We ran r2SCAN on the (0001) surface of Pd3In (P63/mmc) (15.9 Å film) and found that its mean distance to the nearest neighbour is 2.796 Å, its distance between the film's outermost nuclei is 13.69 Å and its shortest distance between two atoms is 2.783 Å.
When the (110) surface of Ce2Ru2Al (Cmce) (10.1 Å film) is calculated with HSE06 (remark: doubtful: it includes the strain energy of another functional's geometry), the surface energy is 1.04 J/m².
We ran rVV10 on a sheet of MgPb2I6 (C2/m) (1 layer) and found that its electron affinity is 3.69 eV.
We ran vdW-DF3-opt2 on vanadium platinum silicide (V2PtSi2) (P4/mbm, tetragonal) and found that its density of states within about 0.2 eV of the Fermi level is 0.829 states/eV per atom.
When W_Ca in CaGe2O5 (P-1, triclinic) (1 out of 4) is calculated with r2SCAN, the substitution energy is 8.74 eV.
We ran LDA on the (11-20) surface plane of Ba2Zn2O2SeTe (P3m1, trigonal) (10.5 Å thick film) (remark: doubtful: it includes the strain energy of another functional's geometry) and found that its surface energy is 0.59 J/m².
We ran r2SCAN+SOC on BaCaZn intermetallic (C2/m, monoclinic) (remark: doubtful: it includes the strain energy of another functional's geometry) and found that its formation energy is -0.11 eV per atom.
We ran r2SCAN on the (100) surface plane of calcium niobium nitride (Ca2NbN3) (C2/c, monoclinic) (9.2 Å thick film) and found that its ionization energy is 4.62 eV.
When neutral V_Rh in lanthanum rhodium germanide (LaRhGe2) (Cmcm, orthorhombic) (simulation box of 32 atoms) is calculated with r2SCAN+rVV10, the density of states within about 0.4 eV of the Fermi level is 0.499 states/eV per atom.
When La_Lu in lutetium thallium carbide (Lu3TlC) (Pm-3m, cubic) (1 out of 24) is calculated with r2SCAN, the substitution energy is 1.03 eV.
We ran HSE06 on hafnium palladium silicide (HfPd5Si) (Cmmm, orthorhombic) and found that its density of states within about 0.4 eV of the Fermi level is 0.198 states/eV per atom.
When calcium aluminum nitride (Ca4Al2N) (I41/amd, tetragonal) is calculated with TM, the density of states within about 0.4 eV of the Fermi level is 0.368 states/eV per atom.